Simulation summary

A surface Al atom (bonded to 6 Ni and 4 Al, and to O of the adsorbate; level with the adsorbate-free surface's top heavy atom) beside intact adsorbed hexafluoroacetylacetone (enol) on clean NiAl(110) (coverage 1.08 × 10¹⁴ cm⁻²) was studied in PBEsol ΔSCF on r2SCAN+rVV10 geometries (remark: its lab check passed, but had no case like this), where its XPS chemical shift of Al 2p3/2 from the substrate component equals 0.39 eV.

Within r2SCAN ΔSCF on r2SCAN+rVV10 geometries, a surface Al atom (bonded to 3 O, and to Br of the adsorbate; 0.5 Å above the adsorbate-free surface's top heavy atom) beside reacted HBr (split into Br (on Al) and H (on O)) on clean α-Al$_{2}$O$_{3}$(0001) slab (coverage 0.73 × 10¹⁴ cm⁻²) (remark: its lab check passed, but had no case like this; other products may be lower) is found to have a XPS chemical shift of Al 2p3/2 from the substrate component of 0.01 eV, an initial-state contribution to the Al 2p3/2 core-level shift relative to the substrate peak of -0.25 eV and a ΔBE_final(Al 2p3/2) vs. substrate peak of 0.26 eV.

Within RPBE ΔSCF on r2SCAN+rVV10 geometries, an Al atom (in C3H10AlN; bonded to H and N, and to Ni and Si of the surface) of reacted AlH3(NMe3) (split into C3H11AlN (on Ni and Si) and H (on Si)) on bare NiSi (010) substrate (Pnma axes, b < a, c) (coverage 0.89 × 10¹⁴ cm⁻²) (remark: not checked against measurements; the thin slab distorts; the surface is metastable, as it has a lower form; other products may be lower) is found to have a core-level Al 2p3/2 binding-energy shift (relative to Al bonded to 3 H and N in gaseous AlH3(NMe3), after adding the adsorbate-free surface's work function) of -0.33 eV.

Within r2SCAN ΔSCF on r2SCAN+rVV10 geometries, an Al atom (bonded to 3 C, and to O of the surface) of intact adsorbed AlMe3 on bare a-InGaZnO$_{4}$ (coverage 0.86 × 10¹⁴ cm⁻²) (remark: not checked against measurements; one small patch, and a learned potential made the glass; at best metastable, as a reacted form is lower) is found to have a ΔBE(Al 2p3/2) vs. Al bonded to 3 C in AlMe3(g) of -0.55 eV, an initial-state part of the Al 2p3/2 shift (relative to Al bonded to 3 C in gaseous AlMe3) of 0.93 eV and a final-state (screening) part of the Al 2p3/2 shift (relative to Al bonded to 3 C in gaseous AlMe3) of -1.48 eV.